DFT-LDA run on rutile TiO2 with 1 Sc for Ti and 1 interstitial Li in 16 formula units, lowest arrangement found, stress-free, space group P1, the ideal rutile cell's axes a ≤ b (remark: the same calculation in PBEsol on the r2SCAN+rVV10 structure missed its lab check; the rutile cell can't hold a distortion that may lower it) finished: clamped-ion permittivity ε∞,a = 6.95, ε∞ along b = 7.00, ε∞ along c = 8.27